Calculated properties

crystal	system	method	remark	result
amorphous In-Ga-Zn oxide (In:Ga:Zn = 1:2:1)	O atom (bonded to 1 In, 1 Ga and 2 Zn at 1.82 to 2.30 Å), defect-free, quenched sample 2	r²SCAN	such values missed their lab check; a learned potential made the glass	C_Q(¹⁷O) -3.43 MHz; electric field gradient asymmetry parameter 0.68
Ga₂O₃ in the amorphous phase	O atom (bonded to 3 Ga; 2.26 Å from the defect) at an O vacancy (charge +2; the missing O was bonded to 4 Ga; nearest metals Ga at 1.9 Å, Ga at 2.1 Å, Ga at 2.4 Å, Ga at 2.6 Å and Ga at 3.1 Å)	r²SCAN	such values missed their lab check; a learned potential made the glass	C_Q(¹⁷O) 2.80 MHz; electric field gradient asymmetry parameter 0.24
amorphous InGaZnO4 of low density (5.53 g/cm³)	O atom (bonded to 2 In and 1 Zn at 1.96 to 2.04 Å), defect-free, quenched sample 1	r2SCAN with semicore states	such values missed their lab check; a learned potential made the glass	C_Q(¹⁷O) 4.59 MHz
a-InGaZnO (In:Ga:Zn = 3:1:2)	O atom (bonded to 1 In and 3 Zn; to 1 In and 2 Zn without the defect; 3.75 Å from the defect) at interstitial H (charge +1; as a hydroxyl; nearest metals Zn at 2.4 Å, In at 2.5 Å, Ga at 2.6 Å, Ga at 2.9 Å and In at 2.9 Å)	r²SCAN	such values missed their lab check; a learned potential made the glass; includes a lasting rearrangement of the glass	C_Q(¹⁷O) 3.74 MHz; electric field gradient asymmetry parameter 0.74
a-InGaZnO (In:Ga:Zn = 1:3:2)	O atom (bonded to 1 In and 3 Zn; 3.34 Å from the defect) at an O vacancy holding two H (charge +2; as one H on metal and a hydroxyl; the missing O was bonded to 2 In, 1 Ga and 1 Zn; nearest metals Ga at 1.7 Å, In at 2.2 Å, Zn at 2.6 Å, In at 2.7 Å and Ga at 3.7 Å)	HSE06 on r2SCAN geometries	such values missed their lab check; a learned potential made the glass	C_Q(¹⁷O) -2.99 MHz
a-InGaZnO (In:Ga:Zn = 4:1:1)	O atom (bonded to 2 In and 1 Ga; to 3 In and 1 Ga without the defect; 3.33 Å from the defect) at interstitial H (charge +1; as a hydroxyl; nearest metals Zn at 2.2 Å, Zn at 2.3 Å, In at 2.7 Å, In at 2.7 Å and In at 2.8 Å)	LAK on r2SCAN geometries	such values missed their lab check; a learned potential made the glass; includes a lasting rearrangement of the glass	C_Q(¹⁷O) -3.44 MHz
a-InGaZnO (In:Ga:Zn = 2:2:1)	O atom (bonded to 2 In and 1 Ga; to 1 In and 2 Ga without the defect; 3.38 Å from the defect) at interstitial H (charge -1; as H on metal; nearest metals Zn at 1.6 Å, In at 2.1 Å, Ga at 2.7 Å, In at 2.8 Å and In at 3.3 Å)	LAK on r2SCAN geometries	such values missed their lab check; a learned potential made the glass; usually not the lowest form at this charge; includes a lasting rearrangement of the glass	C_Q(¹⁷O) -4.13 MHz
a-InGaO (In:Ga = 1:1)	O atom (bonded to 1 In and 2 Ga; 3.42 Å from the defect) at interstitial H (charge -1; as a hydroxyl; nearest metals Ga at 2.5 Å, In at 2.7 Å, Ga at 2.8 Å, In at 3.1 Å and Ga at 3.3 Å)	HSE06 on r2SCAN geometries	such values missed their lab check; a learned potential made the glass; it may ionize in a larger cell; metals trap two of the electrons, and in HSE06 such forms are almost never as stable as charge +1; includes a lasting rearrangement of the glass	C_Q(¹⁷O) 5.89 MHz
a-InGaZnO (In:Ga:Zn = 5:1:3)	O atom (bonded to 2 In and 2 Zn; 3.66 Å from the defect) at interstitial H (charge +1; as a hydroxyl; nearest metals Zn at 2.4 Å, In at 2.7 Å, Ga at 2.8 Å, In at 2.8 Å and Zn at 3.0 Å)	HSE06 on r2SCAN geometries	such values missed their lab check; a learned potential made the glass	C_Q(¹⁷O) 3.96 MHz
a-InGaZnO (In:Ga:Zn = 4:2:3)	O atom (of a hydroxyl; neighbours In at 2.26 Å (which has 5 O), In at 2.27 Å (6 O), In at 2.31 Å (4 O); H at 0.997 Å; 1.0 Å from the defect) at an O vacancy holding two H (charge +2; as one H on metal and a hydroxyl; the missing O was bonded to 3 In; nearest metals In at 2.0 Å, In at 2.2 Å, In at 2.2 Å, Ga at 3.0 Å and Zn at 3.1 Å)	r²SCAN	such values missed their lab check; a learned potential made the glass	C_Q(¹⁷O) -4.12 MHz; electric field gradient asymmetry parameter 0.49
a-InGaZnO (In:Ga:Zn = 2:1:1)	O atom (bonded to 3 In and 1 Zn; 2.87 Å from the defect) at an O vacancy holding one H (charge +1; as H on metal; the missing O was bonded to 1 In, 1 Ga and 2 Zn; nearest metals In at 1.9 Å, Zn at 2.0 Å, Zn at 2.1 Å, Ga at 2.2 Å and Ga at 3.6 Å)	r²SCAN	such values missed their lab check; a learned potential made the glass	C_Q(¹⁷O) -1.76 MHz; electric field gradient asymmetry parameter 0.17
a-InGaZnO (In:Ga:Zn = 2:1:2)	O atom (bonded to 2 In and 2 Zn; 2.90 Å from the defect) at interstitial H (charge -1; as H on metal; nearest metals Zn at 1.6 Å, Ga at 1.8 Å, In at 3.0 Å, Zn at 3.5 Å and In at 3.5 Å)	HSE06 on r2SCAN geometries	such values missed their lab check; a learned potential made the glass; usually not the lowest form at this charge; includes a lasting rearrangement of the glass	C_Q(¹⁷O) -2.07 MHz
a-InGaZnO (In:Ga:Zn = 5:1:6)	O atom (bonded to 1 In and 3 Zn; 3.25 Å from the defect) at an O vacancy (charge 0; the missing O was bonded to 2 In and 2 Zn; nearest metals In at 1.4 Å, Zn at 2.2 Å, Zn at 2.6 Å, Zn at 2.6 Å and In at 2.7 Å)	HSE06 on r2SCAN geometries	such values missed their lab check; a learned potential made the glass	C_Q(¹⁷O) 3.20 MHz
amorphous In-Ga-Zn oxide (In:Ga:Zn = 1:4:1)	O atom (bonded to 1 In and 2 Ga at 1.83 to 2.06 Å), defect-free, quenched sample 1	HSE06 on r2SCAN geometries	such values missed their lab check; a learned potential made the glass; the sign means little, as η is near 1	C_Q(¹⁷O) 4.71 MHz
a-InGaZnO (In:Ga:Zn = 1:3:6)	O atom (bonded to 1 In and 2 Zn; 2.22 Å from the defect) at interstitial H (charge +1; as a hydroxyl; nearest metals Zn at 2.5 Å, In at 2.5 Å, Zn at 2.8 Å, In at 2.8 Å and Zn at 2.8 Å)	HSE06 on r2SCAN geometries	such values missed their lab check; a learned potential made the glass; the sign means little, as η is near 1	C_Q(¹⁷O) -3.88 MHz
a-InZnO (In:Zn = 1:3)	O atom (bonded to 4 Zn; 3.68 Å from the defect) at interstitial H (charge -1; as H on metal; nearest metals Zn at 1.7 Å, Zn at 1.8 Å, In at 2.7 Å, Zn at 2.7 Å and Zn at 2.9 Å)	HSE06 on r2SCAN geometries	such values missed their lab check; a learned potential made the glass; usually not the lowest form at this charge	C_Q(¹⁷O) 3.35 MHz
a-InGaZnO (In:Ga:Zn = 2:1:3)	O atom (bonded to 1 In, 1 Ga and 1 Zn; 2.91 Å from the defect) at interstitial H (charge -1; as H on metal; nearest metals Zn at 1.7 Å, In at 2.0 Å, Zn at 3.0 Å, In at 3.0 Å and Zn at 3.5 Å)	HSE06 on r2SCAN geometries	such values missed their lab check; a learned potential made the glass; usually not the lowest form at this charge	C_Q(¹⁷O) 4.94 MHz
a-GaZnO (Ga:Zn = 1:2)	O atom (bonded to 2 Ga and 2 Zn; 3.55 Å from the defect) at an O vacancy (charge 0; the missing O was bonded to 1 Ga and 3 Zn; nearest metals Zn at 1.5 Å, Ga at 1.7 Å, Zn at 2.0 Å, Zn at 3.1 Å and Zn at 3.2 Å)	LAK on r2SCAN geometries	such values missed their lab check; a learned potential made the glass	C_Q(¹⁷O) 2.34 MHz
a-GaZnO (Ga:Zn = 5:1)	O atom (neighbours Ga at 1.83 Å (which has 4 O), Ga at 1.90 Å (3 O), Zn at 1.99 Å (4 O); 3.01 Å from the defect) at an O vacancy (charge 0; the missing O was bonded to 2 Ga and 1 Zn; nearest metals Ga at 1.6 Å, Ga at 1.8 Å, Zn at 2.5 Å, Ga at 3.0 Å and Ga at 3.3 Å)	LAK on r2SCAN geometries	such values missed their lab check; a learned potential made the glass	C_Q(¹⁷O) 4.75 MHz; electric field gradient asymmetry parameter 0.81